r²SCAN predicts that Ca2Zn2Ge3 in #63 has a C_abs/V of a small sphere in water (400–700 nm) of 11 μm²/μm³ and a C_abs/V of a small sphere in water (700–1350 nm) of 5.4 μm²/μm³.
r²SCAN gives Zr2Sb in I4/mmm a C_abs/V of a small sphere in water (400–700 nm) of 18 μm²/μm³ and a C_abs/V of a small sphere in water (700–1350 nm) of 5.2 μm²/μm³.
r²SCAN gives Ti2Pd3Au in #99 a C_abs/V of a small sphere in water (400–700 nm) of 8.3 μm²/μm³ and a C_abs/V of a small sphere in water (700–1350 nm) of 4.8 μm²/μm³.
r²SCAN gives Cu8ZnAl2 in #2 a C_abs/V of a small sphere in water (400–700 nm) of 25 μm²/μm³ and a C_abs/V of a small sphere in water (700–1350 nm) of 0.86 μm²/μm³.
r²SCAN predicts that Ba3In2Ga2 in #12 has a C_abs/V of a small sphere in water (400–700 nm) of 21 μm²/μm³ and a C_abs/V of a small sphere in water (700–1350 nm) of 6.4 μm²/μm³.
r²SCAN predicts that CaPtAuIn2 in P4/nmm has a C_abs/V of a small sphere in water (400–700 nm) of 32 μm²/μm³ and a C_abs/V of a small sphere in water (700–1350 nm) of 3.8 μm²/μm³.
r²SCAN gives ScTiCu4Al2 in #123 a C_abs/V of a small sphere in water (400–700 nm) of 16 μm²/μm³ and a C_abs/V of a small sphere in water (700–1350 nm) of 6.5 μm²/μm³.
r²SCAN gives MgTiIrPt in F-43m a C_abs/V of a small sphere in water (400–700 nm) of 13 μm²/μm³ and a C_abs/V of a small sphere in water (700–1350 nm) of 6.6 μm²/μm³.
r²SCAN gives Hf5C4O in C2/m a C_abs/V of a small sphere in water (400–700 nm) of 17 μm²/μm³ and a C_abs/V of a small sphere in water (700–1350 nm) of 14 μm²/μm³.
r²SCAN predicts that La2Re3B7 in #54 has a C_abs/V of a small sphere in water (400–700 nm) of 12 μm²/μm³ and a C_abs/V of a small sphere in water (700–1350 nm) of 4.0 μm²/μm³.
r²SCAN predicts that La2Ag5Al3 in P-4m2 has a C_abs/V of a small sphere in water (400–700 nm) of 23 μm²/μm³ and a C_abs/V of a small sphere in water (700–1350 nm) of 4.9 μm²/μm³.
r²SCAN gives Nb3Ga2C in #213 a C_abs/V of a small sphere in water (400–700 nm) of 12 μm²/μm³ and a C_abs/V of a small sphere in water (700–1350 nm) of 3.4 μm²/μm³.
r2SCAN+rVV10 gives AgTe5 in #63 a C_abs/V of a small sphere in water (400–700 nm) of 11 μm²/μm³ and a C_abs/V of a small sphere in water (700–1350 nm) of 2.4 μm²/μm³.
r²SCAN gives TiTa6Mo2 in #12 a C_abs/V of a small sphere in water (400–700 nm) of 13 μm²/μm³ and a C_abs/V of a small sphere in water (700–1350 nm) of 4.6 μm²/μm³.
r²SCAN gives La2Ru2Al in #64 a C_abs/V of a small sphere in water (400–700 nm) of 12 μm²/μm³ and a C_abs/V of a small sphere in water (700–1350 nm) of 3.7 μm²/μm³.
r²SCAN predicts that C15 CaAl2 has a C_abs/V of a small sphere in water (400–700 nm) of 17 μm²/μm³ and a C_abs/V of a small sphere in water (700–1350 nm) of 5.4 μm²/μm³.
r²SCAN gives Zr3Mn2Au in #123 a C_abs/V of a small sphere in water (400–700 nm) of 19 μm²/μm³ and a C_abs/V of a small sphere in water (700–1350 nm) of 5.6 μm²/μm³.
r²SCAN gives La2Pt4CuP3 in #115 a C_abs/V of a small sphere in water (400–700 nm) of 14 μm²/μm³ and a C_abs/V of a small sphere in water (700–1350 nm) of 7.8 μm²/μm³.
r²SCAN gives TiV5Mn4 in #123 a C_abs/V of a small sphere in water (400–700 nm) of 9.8 μm²/μm³ and a C_abs/V of a small sphere in water (700–1350 nm) of 5.9 μm²/μm³.
r²SCAN gives Nb14WMo in Cmmm a C_abs/V of a small sphere in water (400–700 nm) of 12 μm²/μm³ and a C_abs/V of a small sphere in water (700–1350 nm) of 4.4 μm²/μm³.
r²SCAN predicts that CuAgZn2 in #123 has a C_abs/V of a small sphere in water (400–700 nm) of 21 μm²/μm³ and a C_abs/V of a small sphere in water (700–1350 nm) of 0.70 μm²/μm³.
r2SCAN+U gives Sr2NiReO6 in I4/m a C_abs/V of a small sphere in water (400–700 nm) of 1.2 μm²/μm³ and a C_abs/V of a small sphere in water (700–1350 nm) of 0.38 μm²/μm³.
r²SCAN gives filled skutterudite LaOs4As12 a C_abs/V of a small sphere in water (400–700 nm) of 5.7 μm²/μm³ and a C_abs/V of a small sphere in water (700–1350 nm) of 1.3 μm²/μm³.
r²SCAN gives MoGe2 in #180 a C_abs/V of a small sphere in water (400–700 nm) of 7.1 μm²/μm³ and a C_abs/V of a small sphere in water (700–1350 nm) of 2.0 μm²/μm³.